In the lab, Ag3Sn (Cu3Ti type (oP8), Pmmn) shows a density of 9.93 g/cm³.
Q: What does PBE give for cubic Ag3Sn in Pm-3m?
A: The density ρ is 9.464 g/cm^3, the mean nearest-neighbour distance is 3.016 Å, the lattice constant a is 4.265 Å and the mean bond length between the Sn site and its 12 nearest neighbours is 3.016 Å.

Q: What does SevenNet-l3i5+D3(BJ) (machine-learned potential) give for rhombohedral BaCaOS in R3m?
A: The softest optical mode frequency at q = 0 (negative if unstable) is 96.68 cm^-1.

Task: estimate the PET-MAD-S 1.6+D3(BJ) (machine-learned potential) result for monoclinic ScB7N8 in Cm.
Answer: bulk modulus K 150 GPa

Task: estimate the PBEsol result for a two-dimensional (2D) nanosheet of gallium(II) telluride (GaTe).
Answer: mean in-plane stiffness (2D Young's modulus) 55.60 N/m

Task: estimate the PET-OMAD-S+D3(BJ) (machine-learned potential) result for orthorhombic BaPbTi2O6 in Amm2 ((001) plane strained biaxially by -0.75%).
Answer: energy difference ΔE with respect to the unstrained lattice 1.508 meV atom⁻¹ and mean in-plane normal stress in the tension-positive convention -2.677 GPa

Q: What does PBE give for tetragonal MnIr6Ni5 in P4/mmm?
A: The density ρ is 16.25 g/cm^3, the mean nearest-neighbour distance is 2.597 Å, the lattice constant a is 2.666 Å, the c is 21.59 Å and the mean bond length between the Ir site and its 12 nearest neighbours is 2.626 Å.

Q: What does r2SCAN give for trigonal Rh3Si2 in P-3m1 ((0001) plane strained biaxially by +2%)?
A: The lattice constant a is 4.047 Å, the c is 4.949 Å, the density ρ is 8.632 g/cm^3, the mean nearest-neighbour distance is 2.413 Å, the smallest first-neighbour distance of silicon is 2.384 Å and the maximum distance from Si to its first-shell neighbors is 2.565 Å.

Q: What does Stillinger-Weber (force field) give for Cd3HgS2Se2 in Pmm2 (remark: without LO-TO splitting)?
A: The maximum zone-center phonon frequency (no LO-TO splitting) is 371 cm^-1.

Task: estimate the PBE result for Mg2TbCo9 in P63/mmc.
Answer: lattice constant a 4.892 Å and c 15.65 Å

Task: estimate the LDA result for monoclinic TiPtS4 in P2/m.
Answer: heat of formation -1.01 eV atom⁻¹

Task: estimate the SevenNet-l3i5 (machine-learned potential) result for trigonal Zr2GeSiO8 in P3.
Answer: heat of formation -2.68 eV atom⁻¹

Task: estimate the MACE-MPA-0 (machine-learned potential) result for cubic KLaHfBiO6 in F-43m.
Answer: softest optical mode frequency at q = 0 (negative if unstable) -252.4 cm^-1